When Hf0.5Zr0.5O2:Sr (Pca2₁, 6.25% cation-site substitution, 3.12% of O sites vacant for charge balance) (coherent with the (111) plane of the polar phase at 0% biaxial strain, in its own most stable orientation, one SQS supercell (Hf15Zr15Sr2O62)) is calculated with r2SCAN+rVV10, the cell volume per cation is 34.01 Å³ and the mean biaxial stress (tension positive) is 0.0 GPa.
When interstitially incorporated Co in amorphous SrTiO3 (total charge +3, EF halfway between the band edges, sample mean over cells with the metal at each cell's lowest-energy site) is calculated with DD-PBE0 on r2SCAN geometries (remark: not checked against measurements; a learned potential made the glass), the solution energy referenced to the isolated Co atom is -3.23 eV.
When the bond scission of adsorbed SiIN(CH3)2 that gives N(CH3)2* and SiI* on the Si-terminated (110) surface of Mo5Si3 is calculated with RPBE//rev-vdW-DF2 (remark: not checked against measurements), the reaction energy E_rxn, non-interacting separate adsorbates is -0.24 eV.
We ran DFT-r2SCAN on a Ga atom (bonded to 4 O; 1.98 Å from the defect) at an O vacancy (charge +2; the missing O was bonded to 2 Ga and 1 Zn; nearest metals Ga at 1.7 Å, Ga at 2.0 Å, Zn at 2.3 Å, Ga at 2.6 Å and Ga at 2.7 Å) in amorphous Ga-Zn mixed oxide with a molar Ga-to-Zn ratio of 1:1 (remark: such values missed their lab check; a learned potential made the glass) and found that its C_Q(⁷¹Ga) is 26.5 MHz and its asymmetry parameter of the nuclear quadrupole interaction is 0.77.
We ran r2SCAN+rVV10 on a shorted capacitor of tetragonal (P4mm) PbTiO3 (001) on SrO-ended SrRuO3(001) and under Ag(001) (17 cation planes thick, ending in TiO2, cubic perovskite SrRuO3 and fcc Ag strained to fit the film, abrupt single-domain model, polarized away from the top interface, reached by spontaneous reversal from the opposite polarity) (remark: not checked against measurements; the top electrode is strained by up to 5.0%) and found that its out-of-plane strain εzz in the middle of the film (vs. bulk at the same in-plane lattice constants) is -2.7 %.
We ran LAK on r2SCAN geometries on an O atom (bonded to 1 In and 2 Ga; 2.95 Å from the defect) (the higher in coupling of 2 such) at an O vacancy holding one H (charge +1; as H on metal; the missing O was bonded to 2 In and 1 Ga; nearest metals Ga at 1.9 Å, In at 2.7 Å, Ga at 3.0 Å, Ga at 3.2 Å and In at 3.2 Å) in amorphous In-Ga oxide (In:Ga = 1:2) (remark: such values missed their lab check; a learned potential made the glass) and found that its ¹⁷O C_Q is 5.33 MHz.
We ran rev-vdW-DF2 on decomposition of adsorbed CH3C(O)2CHC(C)O to adsorbed CH3C(O)O and adsorbed CHC(C)O on the Ir(100) surface (remark: this method missed its lab check) and found that its forward barrier Ea,fwd, referenced to the adsorbed reactant is 0.84 eV.
When B3-type GaN with cation-site occupancies of 8.33% Li and 16.7% Ti (zero pressure, one Ga36Ti8Li4N48 SQS) is calculated with HSE06 on r2SCAN+rVV10 geometries (remark: not checked against measurements), the energy relative to the wurtzite-type (B4) structure is 67.0 meV per formula unit.
When an O atom (bonded to 3 Ga at 1.84 to 1.92 Å) in amorphous Ga-Zn oxide (Ga:Zn = 5:1) (defect-free, quenched sample 8) is calculated with LAK on r2SCAN geometries (remark: such values missed their lab check; a learned potential made the glass), the ¹⁷O C_Q is 4.79 MHz.
When a Zn atom (bonded to 4 O and 1 H; to 4 O without the defect; 1.84 Å from the defect) at interstitial H (charge -1; as H on metal; nearest metals Zn at 1.6 Å, Zn at 1.8 Å, Zn at 2.6 Å, Ga at 2.9 Å and Ga at 3.4 Å) in amorphous indium gallium zinc oxide with an atomic ratio of In:Ga:Zn = 1:3:6 is calculated with DFT-r2SCAN (remark: such values missed their lab check; a learned potential made the glass; usually not the lowest form at this charge; includes a lasting rearrangement of the glass), the ⁶⁷Zn quadrupolar coupling constant C_Q is 31.0 MHz and the asymmetry parameter of the nuclear quadrupole interaction is 0.03.
When a free-standing 2.28 nm thick (112) film of Al3Ti (I4/mmm) (D022 structure, 10 atomic layers) is calculated with DFT-r2SCAN (remark: magnetic here, unlike the bulk, perhaps spuriously), the relaxed d_1,2 (top layer = 1) is 2.278 angstrom, the relaxed d_2,3 (top layer = 1) is 2.293 angstrom and the relaxed d_3,4 (top layer = 1) is 2.283 angstrom.
When a free-standing (-111) film of 6 cation layers cut from monoclinic (P21/c) ZrO2 (bare, doped with 1 Ce for Zr per 44 Å² cell, dopants in the second cation layer) is calculated with LDA on r2SCAN+rVV10 geometries (remark: not checked against measurements), the incorporation energy per Ce dopant from fluorite-structure CeO2, with monoclinic ZrO2 as by-product is 0.706 eV per Ce and the Δ(E_vac,near − E_vac,far) on doping (faces near to and far from the dopants) is -0.02 eV.
We ran transition-state theory on HSE06-D3(BJ)//r2SCAN+rVV10 on the reaction O-Hf(C5H5)(NMe2)2* + H2O → O-Hf(C5H5)(NMe2)(OH)* + HNMe2 (co-reactant's ligand exchange; following O-H* + HfCp(NMe2)3 → O-Hf(C5H5)(NMe2)2* + HNMe2; the grafted Hf is bonded to one O and one OH of the surface) on amorphous HfO2 surface bearing 6.7 OH groups per nm² (A = 1.19 nm² per surface cell) (remark: r2SCAN+rVV10 missed its lab check on barriers; a higher saddle may lie on the way; one patch of a glass that a learned potential made; the barrier may be largely the molecule's release from another site) and found that its log₁₀ of the first-order rate constant for reaction from the adsorbed state, in s⁻¹, at 300 °C is 6.1 and its log₁₀ of the first-order rate constant for reaction from the adsorbed state, in s⁻¹, at 400 °C is 7.0.
We ran B3LYP-D4/C-PCM on transition state 1 in the aqueous-phase Si–O scission of the SiO2 model cluster Si(OH)3-OSi(OH)3 by H3PO4 (1 further explicit water, etchant at 1 mol/L, associative path; at this point: Si-O forms and H transfer) and found that its d(Si–O) for the bond to the leaving group is 1.633 angstrom, its magnitude of the unstable-mode frequency is 150 cm^-1, its d(Si–O) of the forming bond is 2.207 angstrom and its angle between the forming bond and the leaving-group bond is 88 degrees.
When Re on Al's site in wurtzite AlN (P63mc) (net spin 0 μB at charge 0 and 1 μB at charge -1, in a metastable form at charge -1) is calculated with DD-r2SCAN, the total mass-weighted distortion ΔQ (0/-1) is 1.37 amu^½ Å and the maximum atomic displacement between charge states 0 and -1 is 0.13 angstrom.
We ran HISS on gallium-site sodium in beta-gallium oxide (Ga site type: 6 × O at mean 2.00 Å, spin polarization 2 μB at q = +2 and 1 μB at q = +1) and found that its total mass-weighted distortion ΔQ (+2/+1) is 2.50 amu^½ Å and its maximum atomic displacement between charge states +2 and +1 is 0.17 angstrom.